crystal; system; method; remark; O 1s binding energy shift without final-state effects, relative to the O average in the defect-free film [eV]; ΔE_B(O 1s, initial state) with respect to the same site in the defect-free cell [eV]
amorphous In-Ga-O with In:Ga = 2:1; "O atom (bonded to 3 In and 1 Ga; 2.58 Å from the defect) at an O vacancy holding two H (charge +2; as one H on metal and a hydroxyl; the missing O was bonded to 2 In and 1 Ga; nearest metals Ga at 1.9 Å, In at 2.2 Å, In at 2.2 Å, In at 3.4 Å and In at 3.7 Å)"; r2SCAN; "not checked against measurements; a learned potential made the glass; without the cell's charged background, about 0.2 eV higher per unit of positive charge; with the core hole its sign may differ"; 0.74; 0.39